Calculated properties

Within HSE06 on r2SCAN geometries, an O atom (neighbours Ga at 1.90 Å (which has 4 O), Ga at 1.90 Å (4 O), Ga at 1.95 Å (4 O); 2.37 Å from the defect) at an O vacancy (charge +2; the missing O was bonded to 2 Ga and 2 Zn; nearest metals Ga at 2.2 Å, Zn at 2.4 Å, Ga at 2.4 Å, Zn at 2.7 Å and Zn at 2.8 Å) in amorphous gallium-zinc oxide (2:1 Ga:Zn) (remark: such values missed their lab check; a learned potential made the glass) is found to have a ¹⁷O NMR quadrupolar coupling parameter C_Q of 7.48 MHz and an EFG tensor asymmetry of 0.27.

Within r²SCAN, an O atom (neighbours Ga at 1.90 Å (which has 4 O), Ga at 1.97 Å (5 O), In at 2.20 Å (5 O), In at 2.24 Å (6 O); 2.45 Å from the defect) at an O vacancy holding one H (charge +1; as H on metal; the missing O was bonded to 1 In and 2 Ga; nearest metals Ga at 1.7 Å, In at 2.0 Å, Ga at 2.6 Å, Ga at 3.3 Å and In at 3.4 Å) in amorphous indium-gallium oxide (1:2 In:Ga) (remark: such values missed their lab check; a learned potential made the glass) is found to have a ¹⁷O NMR quadrupolar coupling parameter C_Q of 2.65 MHz and an EFG tensor asymmetry of 0.79.